Simulation summary

Compound & Symmetry & System & Functional & Remark & Result \\
\hline
NiAl intermetallic & Pm$\bar{3}$m, No. 221 & free-standing 2.33 nm diameter [100] nanowire, Al$_{52}$Ni$_{52}$ per period, 104 atoms in total & PBEsol on rescaled r2SCAN geometries & - & density of states at the Fermi level 0.468 states/(eV atom) \\
TiN (titanium nitride) & Fm$\bar{3}$m, No. 225 & free-standing 5.08 nm thick (100) film, thickness of 24 atomic planes & r2SCAN meta-GGA & - & density of states at the Fermi level 0.404 states/(eV atom) \\
Pt2Al3 & P-3m1 & antisite disorder, long-range order parameter 0.00, where 1 is ordered and 0 random & r2SCAN on PBEsol geometries & the lattice partly rebuilt itself on relaxing; a cell changed shape, which a film might not allow; not fully relaxed & density of states at the Fermi level 0.27 states/(eV atom); per-atom energy increase over the pristine crystal 0.343 eV/atom \\
RuSi & Pm-3m & free-standing 1.44 nm thick (110) film, 7 atomic layers & RPBE on rescaled r2SCAN geometries & - & density of states at the Fermi level 0.291 states/(eV atom) \\
Al$_3$Sc intermetallic & Pm$\bar{3}$m, No. 221 & randomly placed Mg atoms on Al sites, Al-site fraction 16%, overall site fraction 12.0/100 & r2SCAN on PBEsol geometries & - & density of states at the Fermi level 0.33 states/(eV atom) \\
CoSi (cobalt silicide) & P2$_1$3, No. 198 & free-standing 1.1 nm thick (100) film, 20-atomic-layer slab, both surfaces Co/Si-terminated and cut 0.87 Å above the next Co/Si layer, ordered Cl adlayer on the top surface at 5.2 atoms/nm² & RPBE on rescaled r2SCAN geometries & functionals differ widely on its moments & DOS(E$_F$) normalised by the number of atoms in the conductor 0.595 states/(eV atom) \\
NiSi (nickel silicide) & Pnma, No. 62 & randomly placed V atoms on Ni sites, 3.1 per 100 lattice sites, i.e. 6% of the Ni sublattice, ferromagnetic initialization & LDA on PBEsol geometries & - & density of states at the Fermi level 0.34 states/(eV atom) \\
TaSi$_2$ (tantalum silicide) & P6$_2$22, No. 180 & free-standing 2.4 nm thick (0001) film, thickness of 11 atomic planes & PBEsol + non-self-consistent spin-orbit coupling on rescaled r2SCAN geometries & - & density of states at the Fermi level 0.532 states/(eV atom) \\
TaAs (tantalum arsenide) & I4$_1$md, No. 109 & free-standing 2.93 nm thick (001) film, thickness: 20 atomic layers, surfaces: nonequivalent, top termination: Ta & RPBE on rescaled r2SCAN geometries & - & density of states at the Fermi level 0.277 states/(eV atom) \\
amorphous Ru45Al30C25 & - & melt-quenched & r2SCAN on PBEsol geometries & some light atoms bonded to each other; a learned potential made the glass & density of states at the Fermi level 0.44 states/(eV atom) \\
Ru$_2$Al$_3$ intermetallic & I4/mmm, No. 139 & free-standing 1.09 nm thick (110) film, thickness of 5 atomic planes & PBEsol + non-self-consistent spin-orbit coupling on rescaled r2SCAN geometries & - & density of states at the Fermi level 0.467 states/(eV atom) \\
Rh & Fm$\bar{3}$m, No. 225 & randomly placed Sn atoms on Rh sites, defect-to-lattice-site ratio 5.8:100 & r2SCAN on PBEsol geometries & - & density of states at the Fermi level 1.2 states/(eV atom) \\
Ta$_{72}$C$_{18}$N$_{10}$ in the amorphous state & - & from a melt-quench simulation & r2SCAN on PBEsol geometries & a learned potential made the glass & density of states at the Fermi level 0.48 states/(eV atom) \\
OsAl & Pm-3m & free-standing 0.96 nm diameter [100] nanowire, 16 atoms per repeat, as Al8Os8 & PBEsol on rescaled r2SCAN geometries & partly reconstructed from the ideal cut & density of states at the Fermi level 0.868 states/(eV atom) \\
amorphous V3Si & - & melt-quenched, begun with parallel moments & DFT (PBEsol) & a learned potential made the glass & density of states at the Fermi level 0.89 states/(eV atom); energy above the Pm-3n crystal 0.257 eV/atom \\
Co & P6$_3$/mmc, No. 194 & free-standing 2.38 nm thick (0001) film, thickness of 12 atomic planes & DFT (PBEsol) & - & density of states at the Fermi level 0.774 states/(eV atom) \\